DFT results

crystal  symmetry  case  theory  remark  surface energy [J m-2]
C2Ge3  No. 44  (110) surface, thickness t = 4.9 Å  DFT (PBEsol)  -  1.64
AgAlO2  I-42d  (110) surface, 10.5 Å film  r2SCAN+D3(BJ)  doubtful: it includes the strain energy of another functional's geometry  1.74
Hf3Pd5  No. 123  (110) surface, thickness t = 12.0 Å  r2SCAN+D3(BJ)-ATM  doubtful: it includes the strain energy of another functional's geometry  1.86
Cu2GeHgS3Te  No. 8  (010) surface, thickness t = 11.9 Å  r2SCAN meta-GGA  -  0.40
ordered GaP0.2As0.8  No. 119  (100) surface, thickness t = 7.9 Å  r2SCAN+D3(BJ)  -  0.89
Mo3Ti4  No. 166  (0001) surface, thickness t = 12.8 Å  EAM (force field)  -  2.33
Bi2PTi6  No. 189  (10-10) surface, thickness t = 6.3 Å  DFT (PBEsol)  -  1.29
Al3CuIr2Ru2  No. 166  (10-10) surface, thickness t = 6.1 Å  PET-OMat-S (machine-learned potential)  -  2.43
AuBiMgTe3  No. 11  (110) surface, thickness t = 7.8 Å  r2SCAN meta-GGA  -  0.11
TiMn2O6  P-31m  (10-10) surface, 4.1 Å film  PET-OMat-S (machine-learned potential)  not the ground state  1.77
Au2Sn3  No. 194  (0001) surface, thickness t = 19.7 Å  rev-vdW-DF2  doubtful: it includes the strain energy of another functional's geometry  0.62
ordered Ga0.2Al0.8P0.2As0.8  No. 44  (100) surface, thickness t = 4.0 Å  HSE06 hybrid DFT  -  0.65
LaNiSiN  P4/nmm  (100) surface, 3.8 Å film  SevenNet-l3i5 (machine-learned potential)  -  0.92
Cu2Ga2MgSc  No. 164  (11-20) surface, thickness t = 4.2 Å  HISS+SOC  doubtful: it includes the strain energy of another functional's geometry  1.35
SrCaAg  C2/m  (110) surface, 16.1 Å film  DFT (PBEsol)  -  0.64
Ag2Au8Cr  No. 2  (001) surface, thickness t = 22.7 Å  DFT (PBEsol)  not the ground state  1.28